{"compound": "Cu3Pb", "space_group": "P6_3/mmc, No. 194", "method": "r2SCAN", "modulus of rigidity [GPa]": 25, "modulus of elasticity in tension [GPa]": 68}
{"compound": "HfTi2C3", "space_group": "P-3m1, No. 164", "method": "r2SCAN", "modulus of rigidity [GPa]": 189, "modulus of elasticity in tension [GPa]": 453}
{"compound": "stannite Cu2HgSnS4", "method": "r2SCAN+rVV10", "modulus of rigidity [GPa]": 23, "modulus of elasticity in tension [GPa]": 64}
{"compound": "Rb3CoF6", "space_group": "Fm-3m, No. 225", "method": "r2SCAN+rVV10", "modulus of rigidity [GPa]": 15, "modulus of elasticity in tension [GPa]": 41}
{"compound": "Zr2CoCuSn2", "space_group": "P-4m2, No. 115", "method": "r2SCAN", "modulus of rigidity [GPa]": 75, "modulus of elasticity in tension [GPa]": 188}
{"compound": "CuSn12Si16P3", "space_group": "P1, No. 1", "method": "r2SCAN", "modulus of rigidity [GPa]": 43, "modulus of elasticity in tension [GPa]": 106}
{"compound": "CdHf6N4", "space_group": "Cmcm, No. 63", "method": "r2SCAN", "modulus of rigidity [GPa]": 111, "modulus of elasticity in tension [GPa]": 282}
{"compound": "Ba2ZnSe3", "space_group": "Pnma", "method": "r2SCAN+rVV10", "modulus of rigidity [GPa]": 24, "modulus of elasticity in tension [GPa]": 61}
{"compound": "Ti3CuGa2", "space_group": "Cmmm", "method": "r2SCAN", "modulus of rigidity [GPa]": 66, "modulus of elasticity in tension [GPa]": 169}
{"compound": "UCo2Ge2", "space_group": "C2/m", "method": "r2SCAN", "modulus of rigidity [GPa]": 56, "modulus of elasticity in tension [GPa]": 148}
{"compound": "ordered Hf0.125Zr0.875MoO4", "space_group": "I-42m, No. 121", "method": "r2SCAN+U", "modulus of rigidity [GPa]": 141, "modulus of elasticity in tension [GPa]": 361}
{"compound": "Sc3C", "space_group": "P-3m1, No. 164", "method": "r2SCAN+rVV10", "modulus of rigidity [GPa]": 47, "modulus of elasticity in tension [GPa]": 118}
{"compound": "BaPbSi2O6", "space_group": "Cmcm", "method": "r2SCAN", "modulus of rigidity [GPa]": 37, "modulus of elasticity in tension [GPa]": 95}
{"compound": "triclinic NbS3", "method": "r2SCAN+D4", "modulus of rigidity [GPa]": 26, "modulus of elasticity in tension [GPa]": 65}
{"compound": "Ca2Pd4Ge3", "space_group": "Cmce", "method": "r2SCAN", "modulus of rigidity [GPa]": 31, "modulus of elasticity in tension [GPa]": 85}
{"compound": "Na2Ga2GeS6", "space_group": "Fdd2, No. 43", "method": "r2SCAN", "modulus of rigidity [GPa]": 10, "modulus of elasticity in tension [GPa]": 27}
{"compound": "CoIr5", "space_group": "Cmmm, No. 65", "method": "r2SCAN", "modulus of rigidity [GPa]": 204, "modulus of elasticity in tension [GPa]": 510}
{"compound": "Ag2CuFeO4", "space_group": "P2/m", "method": "r2SCAN+U", "modulus of rigidity [GPa]": 40, "modulus of elasticity in tension [GPa]": 110}
{"compound": "Li23AgMn4Cl32", "space_group": "C2/m, No. 12", "method": "r2SCAN+U", "modulus of rigidity [GPa]": 19, "modulus of elasticity in tension [GPa]": 47}
{"compound": "Ta4BeAl", "space_group": "I422, No. 97", "method": "r2SCAN+rVV10", "modulus of rigidity [GPa]": 130, "modulus of elasticity in tension [GPa]": 321}
{"compound": "Ta3Al3C", "space_group": "Fd-3m, No. 227", "method": "r2SCAN", "modulus of rigidity [GPa]": 124, "modulus of elasticity in tension [GPa]": 309}
{"compound": "RhPt2", "space_group": "Immm", "method": "r2SCAN", "modulus of rigidity [GPa]": 99, "modulus of elasticity in tension [GPa]": 263}
{"compound": "ScPd6Si4", "space_group": "P-6m2, No. 187", "method": "LDA", "modulus of rigidity [GPa]": 59, "modulus of elasticity in tension [GPa]": 162}
{"compound": "Lu2Ni2GaGe3", "space_group": "Immm, No. 71", "method": "r2SCAN", "modulus of rigidity [GPa]": 59, "modulus of elasticity in tension [GPa]": 152}
{"compound": "CuGa3As2Se2", "space_group": "P-4m2", "method": "r2SCAN+rVV10", "modulus of rigidity [GPa]": 38, "modulus of elasticity in tension [GPa]": 98}
{"compound": "AgMgGaSe3", "space_group": "C222_1, No. 20", "method": "r2SCAN", "modulus of rigidity [GPa]": 18, "modulus of elasticity in tension [GPa]": 49}
{"compound": "Ti2MoPb", "space_group": "Fm-3m, No. 225", "method": "r2SCAN", "modulus of rigidity [GPa]": 43, "modulus of elasticity in tension [GPa]": 117}
{"compound": "delta-GaSe", "method": "r2SCAN+D4", "modulus of rigidity [GPa]": 19, "modulus of elasticity in tension [GPa]": 47}
{"compound": "B2 ScRh", "method": "r2SCAN", "modulus of rigidity [GPa]": 63, "modulus of elasticity in tension [GPa]": 167}
{"compound": "Zr6RuSb2", "space_group": "P-62m, No. 189", "method": "r2SCAN", "modulus of rigidity [GPa]": 61, "modulus of elasticity in tension [GPa]": 156}
{"compound": "Mg2Ag5Sn", "space_group": "P4/mmm, No. 123", "method": "r2SCAN", "modulus of rigidity [GPa]": 24, "modulus of elasticity in tension [GPa]": 67}
{"compound": "Sr3CrN3", "space_group": "P6_3/m, No. 176", "method": "r2SCAN", "modulus of rigidity [GPa]": 33, "modulus of elasticity in tension [GPa]": 83}